Within rVV10, Mn2CoS2O4 (Cm) (remark: doubtful: the cell and its end members may not have kept one structure) is found to have an alloy formation enthalpy from the C2/m parent compounds Mn₂CoO₆ and Mn₂CoS₆ of 18.36 meV per atom.